Simulation summary

In2YAlN4 [Pm]; DFT (r2SCAN); atomic volume 14.7 Å3/atom
Al2Ni [Immm], -2.4% equibiaxial strain in (001); DFT (PBE); electronic density of states near the Fermi level (within about 0.2 eV) 0.280 states/eV per atom; average v_F 7.493 10⁵ m/s; energy difference ΔE with respect to the unstrained lattice 5.719 meV atom⁻¹; mean biaxial stress (tension positive) -2.587 GPa
β-GaLiO2; DFT (LDA) (remark: doubtful: it includes the strain energy of another functional's geometry); formation enthalpy -2.22 eV per atom
Li2Se [Fm-3m]; PW91; K_0 29 GPa